r2SCAN+rVV10 run on chalcopyrite N2NaP finished: compression modulus = 145 GPa
DFT (r2SCAN) run on corundum-type O3Tl2 finished: formation energy per atom = -0.76 eV atom⁻¹ [experimental value: O3Tl2 (Mn2O3 type (D5_3), Ia-3): formation enthalpy -394.6 kJ/mol (298 K)]
hybrid DFT (HSE06) run on Bi3Br2CuTe4 in P31m finished: theoretical E_gap = 1.43 eV
derived from the filling of voids (a learned potential's choice of filling) run on CrO2 in C2/m, element: Li finished: Li insertion capacity = 104 mAh/g
DFT (r2SCAN) run on Na3NdO3 in Imma finished: formation energy per atom = -2.11 eV atom⁻¹
DFT (r2SCAN) run on AgCsF5Zn in C2/c finished: mean atomic volume = 16.6 Å3/atom
DFT (r2SCAN) run on PdRe3Si4 in R3 finished: shear modulus = 92 GPa, Young modulus = 243 GPa
the learned potential PET-MAD, at its own relaxed structure and not DFT's run on HgOTl in C2/m finished: volume after relaxation with a machine-learning potential only = 24.27 Å3/atom, ΔE_f (MLIP-only relaxation) = -0.525 eV atom⁻¹, MLIP hull distance at the MLIP-optimized geometry = -7 meV atom⁻¹